Simulation summary

transition-state theory on RPBE//r2SCAN+rVV10 gives the reaction O-SiH(NMe2)2* + H2O + H2O → O-SiH(NMe2)(OH)* + HNMe2 + H2O (co-reactant's ligand exchange; following O-H* + SiH(NMe2)3 → O-SiH(NMe2)2* + HNMe2; the grafted Si is bonded to one O of the surface) on low-cristobalite SiO2(101) with 4.9 single silanol groups per square nanometre (1.63 nm² cell) (remark: r2SCAN+rVV10 missed its lab check on barriers; the products lie above the transition state) a log10 of the rate constant of crossing the barrier in s⁻¹ (from the adsorbed state, 100 °C) of -6.7, a log10 of the rate constant of crossing the barrier in s⁻¹ (from the adsorbed state, 200 °C) of -3.0, a log10 of the rate constant of crossing the barrier in s⁻¹ (from the adsorbed state, 300 °C) of -0.7 and a log10 of the rate constant of crossing the barrier in s⁻¹ (from the adsorbed state, 400 °C) of 1.0. RPBE predicts that the Σ9 (221)[1-10] symmetric tilt grain boundary in fcc Rh (remark: the same calculation in r2SCAN missed its lab check) has a grain boundary energy of 1.069 J/m². RPBE on r2SCAN geometries predicts that diffusion of the Mn_N-V_N complex in TiAlN2 (I41/amd, No. 141) (an ordered alloy) (remark: not checked against measurements) has a solute-vacancy binding energy (positive if they attract) of 0.70 eV. CCSD(T)//ωB97X-D3(BJ) gives gaseous TaI (name: tantalum monoiodide) (remark: not checked against measurements; includes a large, rough spin-orbit shift; a ground state's spin is unsure; not a one-electron transition, so may not be a spectrum's first strong band; probably a little low, as the bonds to iodine come out too short) a vertical electron affinity of 1.77 eV. RPBE ΔSCF on r2SCAN+rVV10 geometries gives a C atom (bonded to 2 H and C; one of 2 alike) of gaseous 2,3-dimethyl-1,3-butadiene (dmbd) (isolated molecule) a core-level C 1s binding energy (from the vacuum level, calibrated to one measured line) of 289.60 eV and a core-level C 1s binding-energy shift (relative to C bonded to 4 H in gaseous CH4) of -1.24 eV. r2SCAN+rVV10//rev-vdW-DF2 predicts that the reaction AlI* → Al* + I* on Al-terminated γ-TiAl(110) (remark: the same calculation in rev-vdW-DF2 missed its lab check; the energy of spin polarization is rev-vdW-DF2's; the slab's lower magnetic state isn't used) has an activation barrier from the adsorbed reactant of 0.95 eV and an energy of the transition state relative to the gas-phase reactant of -2.00 eV. PBE0-D3(BJ)//ωB97X-D3(BJ) gives the gas-phase electron-impact dissociative ionization SiF3(NH3) + e⁻ → NH3⁺ + SiF3 + 2e⁻ (remark: not checked against measurements) a thermochemical threshold energy at 0 K of 10.51 eV. HSE06 on r2SCAN geometries predicts that an O atom (bonded to 2 In and 2 Zn at 2.03 to 2.23 Å) in amorphous In-Ga-Zn oxide (In:Ga:Zn = 5:1:6) (defect-free, quenched sample 3) (remark: such values missed their lab check; a learned potential made the glass) has a quadrupole coupling C_Q of ¹⁷O of 2.74 MHz. HSE06 at r2SCAN's lattice predicts that the H_i defect in CdTe (charge -1, C2v symmetry, local vibrational mode: the highest of 3, an asymmetric Cd-H-Cd stretch) has a harmonic wavenumber (64-site cell, one k-point) of 1134 cm-1. r2SCAN ΔSCF on HSE06 geometries predicts that an O atom (bonded to 1 Al at 1.77 Å and 2 Hf at 2.05 to 2.57 Å; 1.6 Å from the defect's centre; 0.5 Å into the amorphous HfO2 from the interface) at an O vacancy (charge +2; 1.0 Å into the amorphous Al2O3 from the interface) in a stack of amorphous HfO2 on amorphous Al2O3 (remark: atoms' shifts narrowly missed their lab check; one small model of the interface; includes a wider rearrangement of the stack) has a core-level O 1s binding-energy shift (relative to the same atom without the defect) of 0.73 eV. ωB97M-V//ωB97X-D3(BJ) predicts that the electron-attachment-induced fragmentation of vapor-phase VOF2 into VOF⁻ and neutral F (remark: not checked against measurements) has a thermochemical threshold energy at 0 K of 3.94 eV. r²SCAN gives a Zn atom (neighbours O at 1.92, 1.95, 2.07 and 2.09 Å; nearest metal Ga at 2.83 Å) in amorphous gallium zinc oxide with an atomic Ga:Zn ratio of 2:1 (defect-free, quenched sample 1) (remark: not checked against measurements; a learned potential made the glass) an initial-state Zn 1s binding-energy shift (relative to its element's mean in the defect-free film) of 0.14 eV.